Simulation summary

O vacancy near the a-Al2O3/ZnO(11-20) interface, 3.5 Å from interface 2 on the amorphous Al2O3 side, site bound to 3 Al, Fermi energy at the ZnO valence band edge, chemical potential from molecular O2
functional: HSE06
remark: one site in one model; not checked against measurements
formation energy (charge 0): 6.42 eV

zero-bias junction of FE HfO2(001) (Pca2_1) with Ti-terminated TiN(111) on both sides, 8 cation planes thick, rock-salt TiN strained to fit the film, abrupt single-domain model, polarization counted from cubic fluorite, with 1/2 O removed for each outermost cation at its top interface, polarized toward the top interface
functional: r2SCAN+rVV10
remark: not checked against measurements; includes any change in the interface's reconstruction
energy change from the stoichiometric interface (relative to O2 at 0 K, uncorrected): 5.71 eV per O removed

a-Ga-Zn-O (cation ratio Ga:Zn = 5:1), Ga atom (bonded to 4 O at 1.82 to 1.89 Å) (the higher in coupling of 2 such), melt-quench model no. 7, without defects
functional: HSE06 on r2SCAN geometries
remark: such values missed their lab check; a learned potential made the glass
quadrupole coupling C_Q of ⁷¹Ga: 19.6 MHz

α-quartz silicon dioxide [P3_221], F in an interstitial position adjacent to S on the O site, charge 0, spin 1/2, about C1 symmetry, nucleus: O with 2 Si at 1.61 to 1.62 Å, 3.19 Å from the atom with the most spin
functional: HSE06
net p spin on the atom (in its PAW sphere): 0.006 electrons

monoclinic zirconium oxide, Pt on the Zr site, μ_tot(q = -1) = 1 μB, μ_tot(q = -2) = 0 μB, q = -2 in a metastable atomic configuration
functional: r²SCAN
remark: one charge is never the lowest (negative U)
mass-weighted displacement ΔQ between the charge states (-1/-2): 2.79 amu^½ Å
largest displacement of an atom between the charge states (-1/-2): 0.39 Å

titanium monocarbide [Fm-3m], Hf on the Ti site, rich limits from the elemental reference phases or the onset of spontaneous vacancy formation, neglecting secondary compound phases
functional: optB86b-vdW on r2SCAN geometries
remark: not checked against measurements
solution energy (Ti-rich, Hf from bulk Hf): -0.77 eV
solution energy (C-rich, Hf from bulk Hf): -1.63 eV

gas-phase dissociative ionization e⁻ + VCl3(OSiMe3) → VCl2(OSiMe3)⁺ + Cl + 2 e⁻
functional: PBE0-D3(BJ)//ωB97X-D3(BJ)
remark: not checked against measurements
thermochemical threshold energy at 0 K: 11.32 eV

In2O3 in the amorphous state, O atom (bonded to 4 In; 3.79 Å from the defect) at two interstitial H from a split H2 (charge 0; as one H on metal and a hydroxyl; the metals nearest to either H are In at 1.7 Å, In at 2.7 Å, In at 2.8 Å, In at 2.9 Å and In at 3.2 Å)
functional: HSE06 on r2SCAN geometries
remark: such values missed their lab check; a learned potential made the glass; includes a lasting rearrangement of the glass; the sign means little, as η is near 1
quadrupole coupling C_Q of ¹⁷O: -2.56 MHz

gas-phase dissociation WO2(NEt2)2 → WO2(NEt2) + NEt2
functional: B2GP-PLYP-D3(BJ)//ωB97X-D3(BJ)
remark: not checked against measurements
bond dissociation energy at 0 K: 4.08 eV

IrAl [Pm-3m], interstitial He, most stable site, He next to 1 Al
functional: r²SCAN
remark: the real crystal is probably full of vacancies, unlike this ideal one
shortest He-Al distance: 1.47 Å
distance of He from the nearest ideal Al site: 0.92 Å

rutile stannic oxide [P4_2/mnm], Fe on the Sn site, q = -1, 5 unpaired spins
functional: PBEsol
distance from Fe to O (the 4 nearest O): 2.04 Å
stretching force constant between Fe and O (the 4 nearest O): 2.0 eV/Å²
distance from Fe to O (the 5th to 6th nearest O): 2.04 Å
stretching force constant between Fe and O (the 5th to 6th nearest O): 1.7 eV/Å²

the reaction Cu(iPr-amd)* → Cu* + iPr-amd* on Al-terminated θ-CuAl2(001) precovered with 0.5 iPr-amd per nm², 1.83 nm² cell, iPr-amd: N,N'-diisopropylacetamidinate
functional: harmonic transition-state theory on RPBE//rev-vdW-DF2
remark: the surface itself rearranges; the barrier may be far too high, as the top wasn't joined to the reactant; no saddle, as the path falls straight to the products; may be too fast, as any rise to the separated fragments isn't counted
log10 of the forward rate constant in s⁻¹ (200 °C): 6.3
log10 of the forward rate constant in s⁻¹ (300 °C): 7.3
log10 of the forward rate constant in s⁻¹ (400 °C): 8.0
log10 of the reaction probability per collision from the gas (300 °C, if the layer doesn't block it): 0.0

anatase titania, Cr on the Ti site, charge -1, spin 3/2, about D2d symmetry, nucleus: Ti with 6 O at 1.90 to 2.01 Å, 3.01 Å from the atom with the most spin, mean of 4 alike
functional: HSE06
net spin on the atom (in its Voronoi cell): 0.007 electrons
net s spin on the atom (in its PAW sphere): 0.001 electrons
net d spin on the atom (in its PAW sphere): 0.007 electrons

transition state of the gas-phase ligand exchange SiH2Cl2 + Si(CH3)3(N(CH3)2) → SiHCl2N(CH3)2 + SiH(CH3)3, along the singlet reaction coordinate
functional: ωB97X-D3(BJ)
Si-H distance (breaking bond): 1.71 Å
Si-H Mayer bond order (breaking bond): 0.40
Si-N distance (breaking bond): 2.10 Å
Si-N Mayer bond order (breaking bond): 0.51
Si-N distance (forming bond): 1.81 Å
Si-N Mayer bond order (forming bond): 0.85

the aqueous equilibrium [Au(CH3N5)(OH)(H2O)2]²⁺ + CH2N5⁻ ⇌ [Au(CH3N5)2(OH)2]⁺ + H2O, ligand, in any protonation state: 5-aminotetrazolate
functional: ωB97M-V/SMD//B3LYP-D4 with 12 explicit outer waters
remark: this method missed its lab check; the method's mean absolute error on like measurements is 2.5 log units
log10 of the binding constant at 25 °C: 12.3
standard Gibbs energy of reaction at 25 °C: -70.4 kJ/mol

Ge–O bond cleavage by HCl in the germanium silicate cluster model GeF3-OSi(OH)3 in aqueous solution, associative reaction path, 1 M etchant as a preformed complex, 3 added explicit waters
functional: ωB97M-V/C-PCM//B3LYP-D4
remark: this method missed its lab check
Gibbs energy of the reactant complex relative to the separated reactants (25 °C): 32.6 kJ/mol
Gibbs energy of the first intermediate relative to the separated reactants (adduct, 25 °C): -26.3 kJ/mol
Gibbs energy of the second transition state relative to the separated reactants (Ge-O forms, 25 °C): -17.9 kJ/mol
Gibbs energy of the second intermediate relative to the separated reactants (adduct, 25 °C): -31.0 kJ/mol
Gibbs energy of the third intermediate relative to the separated reactants (adduct, 25 °C): -40.7 kJ/mol
Gibbs energy of the fourth intermediate relative to the separated reactants (adduct, 25 °C): -15.2 kJ/mol